α-quartz SiO2 [P3121]
functional: SevenNet-0 (machine-learned potential)
energy relative to the P41212 phase: 7.54 meV atom⁻¹

rutile GeO₂
functional: DFT-PBE
remark: doubtful
energy relative to the P41212 phase: 1.78 meV atom⁻¹

SnF2 [Fm-3m]
functional: DFT (LDA)
energy relative to the P41212 phase: -0.01 meV atom⁻¹

CO₂ [P4₂/mnm]
functional: DFT-PBEsol
remark: doubtful: it includes the strain energy of another functional's geometry
energy relative to the P41212 phase: 987.3 meV atom⁻¹

NaFeO2 [P41212], started as P212121
functional: PET-OMat-S (machine-learned potential)
remark: not the ground state
energy relative to the P41212 phase: 0.00 meV atom⁻¹